Simulation summary

Ge2 Si2 Ti1 Zr1 (space group C2) / DFT-PBEsol / mean density of states in a window of roughly ±0.2 eV centred on EF 0.349 states/eV per atom
tungsten, (110) surface slab, approx. thickness 13 Å, Ag instead of the outermost W / DFT-PBEsol / mean density of states in a window of roughly ±0.2 eV centred on EF 0.636 states/eV per atom
C54 titanium digermanide (space group Fddd) / WC / mean density of states in a window of roughly ±0.2 eV centred on EF 0.374 states/eV per atom
As1 Ga1 In1 N1 (space group R3m) / r2SCAN+D3(BJ) / mean density of states in a window of roughly ±0.2 eV centred on EF 0.262 states/eV per atom
Al1 Mo1 Ti2 (space group Fm-3m), (110) facet, thickness t = 8.9 Å / DFT-PBEsol / mean density of states in a window of roughly ±0.2 eV centred on EF 1.027 states/eV per atom
tetragonal tungsten disilicide (space group I4/mmm), (100) facet, thickness t = 9.7 Å / DFT-PBE / mean density of states in a window of roughly ±0.2 eV centred on EF 0.526 states/eV per atom
rutile vanadium dioxide, (001) facet, thickness t = 5.6 Å / DFT (LDA) / mean density of states in a window of roughly ±0.2 eV centred on EF 0.506 states/eV per atom / near-EF spin polarization 80.02 % / largest atomic spin magnetic moment 1.193 Bohr magnetons
SrHf5 (space group P2/m), (110) surface, 11.1 Å film / DFT-PBEsol / mean density of states in a window of roughly ±0.2 eV centred on EF 1.294 states/eV per atom
S-MgCuAl2, (001) facet, thickness t = 14.1 Å / LDA (VWN) / mean density of states in a window of roughly ±0.2 eV centred on EF 0.379 states/eV per atom
CuSe2 (space group Pnnm), (010) surface, 15.3 Å film / DFT-r2SCAN / mean density of states in a window of roughly ±0.2 eV centred on EF 0.512 states/eV per atom
Ge1 Pt2 Si1 (space group Pmma), (100) facet, thickness t = 7.5 Å / DFT-r2SCAN / mean density of states in a window of roughly ±0.2 eV centred on EF 0.240 states/eV per atom
hcp titanium, (0001) facet, thickness t = 9.3 Å / SCAN / mean density of states in a window of roughly ±0.2 eV centred on EF 1.599 states/eV per atom
titanium nitride / DFT-PBEsol / mean density of states in a window of roughly ±0.2 eV centred on EF 0.393 states/eV per atom / mean carrier speed at the Fermi energy 7.467 10⁵ m/s
rock-salt hafnium carbide / PW91 / mean density of states in a window of roughly ±0.2 eV centred on EF 0.141 states/eV per atom
Ag1 Al3 (space group C2/m), (001) facet, thickness t = 14.9 Å / DFT-PBE (remark: doubtful) / mean density of states in a window of roughly ±0.2 eV centred on EF 0.367 states/eV per atom
Co1 Fe2 Ni1 (space group Pmmm) / DFT (LDA) / mean density of states in a window of roughly ±0.2 eV centred on EF 1.254 states/eV per atom / mean carrier speed at the Fermi energy 2.556 10⁵ m/s / near-EF spin polarization -14.06 % / largest atomic spin magnetic moment 2.357 Bohr magnetons
Pt2 Si2 Y1 (space group P4/nmm), (100) facet, thickness t = 6.3 Å / DFT-PBE / mean density of states in a window of roughly ±0.2 eV centred on EF 0.707 states/eV per atom
L10 PtPd / DFT-PBEsol / mean density of states in a window of roughly ±0.2 eV centred on EF 1.790 states/eV per atom / mean carrier speed at the Fermi energy 3.434 10⁵ m/s
Nb1 S5 Se1 W2 (space group Cm), 2D form, 2 layers thick / PBE+D3(BJ) / mean density of states in a window of roughly ±0.2 eV centred on EF 0.388 states/eV per atom
YCI (space group C2/m) / r2SCAN+rVV10 / mean density of states in a window of roughly ±0.2 eV centred on EF 0.290 states/eV per atom
TiAl (space group C2/m), (001) surface, 4.3 Å film / DFT-PBEsol / mean density of states in a window of roughly ±0.2 eV centred on EF 1.448 states/eV per atom
C1 Nb1 V1 (space group P3m1) / DFT (LDA) / mean density of states in a window of roughly ±0.2 eV centred on EF 0.613 states/eV per atom
cupric oxide (space group P42/mmc) / PBE+D3 / mean density of states in a window of roughly ±0.2 eV centred on EF 0.565 states/eV per atom / mean carrier speed at the Fermi energy 2.909 10⁵ m/s
ZrTaC2 (space group P4/mmm) / DFT-PBEsol / mean density of states in a window of roughly ±0.2 eV centred on EF 0.290 states/eV per atom
cobalt, (001) surface slab, approx. thickness 9 Å, Cu instead of the outermost Co / DFT-PBE / mean density of states in a window of roughly ±0.2 eV centred on EF 0.986 states/eV per atom / near-EF spin polarization -67.41 % / largest atomic spin magnetic moment 1.636 Bohr magnetons
alpha-tantalum hemicarbide, (10-10) facet, thickness t = 8.0 Å / rev-vdW-DF2 / mean density of states in a window of roughly ±0.2 eV centred on EF 0.836 states/eV per atom
tetragonal BaFe2As2 (space group I4/mmm) / PW91 (remark: doubtful) / mean density of states in a window of roughly ±0.2 eV centred on EF 0.667 states/eV per atom
D03 trimanganese silicide, (110) facet, thickness t = 7.9 Å / DFT-PBEsol (remark: doubtful: the run may have ended in a false, metastable or unconverged electronic or spin state) / mean density of states in a window of roughly ±0.2 eV centred on EF 1.119 states/eV per atom / near-EF spin polarization 9.96 % / largest atomic spin magnetic moment 1.841 Bohr magnetons
Ge2 Pt1 Zr1 (space group Pmn21), (100) facet, thickness t = 8.2 Å / DFT-PBE / mean density of states in a window of roughly ±0.2 eV centred on EF 0.530 states/eV per atom
CoAgCu (space group I4mm), (110) surface, 9.2 Å film / DFT (LDA) / mean density of states in a window of roughly ±0.2 eV centred on EF 1.104 states/eV per atom / near-EF spin polarization -72.92 % / largest atomic spin magnetic moment 1.658 Bohr magnetons
TiGeSi (space group F222), (110) surface, 8.4 Å film / DFT-PBE / mean density of states in a window of roughly ±0.2 eV centred on EF 0.559 states/eV per atom
Nb1 O4 Ti1 (space group Cmmm), (100) facet, thickness t = 9.9 Å / DFT-PBE / mean density of states in a window of roughly ±0.2 eV centred on EF 0.416 states/eV per atom